Simulation summary

When the (001) surface of In4Sn in P4/nbm (13.1 Å film) is calculated with r2SCAN meta-GGA, the N(E) within ~0.2 eV of E$_F$ is 0.477 states/eV per atom. We ran r2SCAN+SOC on the (11-20) face of W$_2$Al in P-3m1 (d$_{slab}$ = 8.9 Å) and found that its work function Φ is 4.92 eV. We ran DFT (PBEsol) on an As-for-Si substitution (As$_{Si}$) (site 1 of 2) in Ti$_2$Si$_3$ in Fmmm (1-in-18 replacement) and found that its N(E) within ~0.4 eV of E$_F$ is 0.372 states/eV per atom. When Co$_4$V$_2$Si$_3$Ge in Amm2 is calculated with r2SCAN+rVV10 (remark: doubtful: it includes the strain energy of another functional's geometry), the enthalpy of mixing ΔH$_{mix}$ from the I4/mmm end members Co$_2$VSi$_2$ and Co$_2$VGe$_2$ is -0.970 meV atom⁻¹. When a neutral Sc antisite on the La site (Sc$_{La}$) in LaScGa$_2$ in Fm-3m (supercell size: 32 atoms, reference: pure elements) is calculated with HSE06 hybrid DFT (remark: doubtful: it includes the strain energy of another functional's geometry), the E$_f$ is 0.25 eV. When the (110) face of Hf$_4$ZrC$_5$ in I4/mmm (d$_{slab}$ = 4.6 Å) is calculated with HSE06 hybrid DFT (remark: doubtful: it includes the strain energy of another functional's geometry), the surface formation energy is 1.88 J/m². We ran DFT (PBEsol) on MgCdZn3Te5 in Imm2 and found that its formation energy from the elements is -0.47 eV/atom. When the (110) face of Fe$_5$CoNi$_4$ in P4/mmm (d$_{slab}$ = 7.0 Å) is calculated with PET-OMat-S (machine-learned potential), the surface formation energy is 2.47 J/m². We ran DFT (PBEsol) on a neutral Mn antisite on the Hf site (Mn$_{Hf}$) in HfTiMn$_4$ in F-43m (supercell of 24 atoms) (remark: doubtful: two programs disagree under PBEsol) and found that its N(E) within ~0.4 eV of E$_F$ is 1.314 states/eV per atom, its net μ$_{spin}$ per cell is 7.91 μ_B and its largest local spin magnetic moment μ$_{spin}$ is 2.740 μ_B. When Cu$_3$AsTe$_4$ in I-42m is calculated with HSE06 hybrid DFT, the N(E) within ~0.4 eV of E$_F$ is 0.141 states/eV per atom. We ran r2SCAN meta-GGA on a Pt-for-Al substitution (Pt$_{Al}$) in α-Ti$_3$AlC$_2$ (1-in-8 replacement) and found that its substitutional energy is -0.27 eV. We ran HSE06 hybrid DFT on Bi3SeS3 in P21/m and found that its N(E) within ~0.4 eV of E$_F$ is 0.209 states/eV per atom. We ran MACE-MPA-0 (machine-learned potential) on Co$_4$Pt$_6$Ni$_2$Cu$_3$Au in P1 and found that its bulk modulus K is 201 GPa. We ran MS-PBEl on a neutral Te interstitial in Sc4GaTe2Se in P2/m (32-atom cell) (remark: doubtful: a label or description may not fit the structure that was computed) and found that its N(E) within ~0.4 eV of E$_F$ is 0.449 states/eV per atom. We ran DFT (PBEsol) on the (010) face of W$_3$CrB$_4$ in Imm2 (d$_{slab}$ = 7.7 Å) and found that its magnetic moment per atom is 0.06 Bohr magnetons per atom. We ran r2SCAN meta-GGA on Y$_5$SnSe$_4$ in I4/m and found that its N(E) within ~0.4 eV of E$_F$ is 0.408 states/eV per atom.